Computed values

## gas-phase dissociative ionization e⁻ + NMe2Pr → (CH3)2NCHCH2CH3 + H⁺ + 2 e⁻, parent molecule: N,N-dimethylpropylamine
B2GP-PLYP-D3(BJ)//ωB97X-D3(BJ) results
remark: this method's mean absolute error is over its lab check's limit
thermochemical threshold at 0 K: 17.38 eV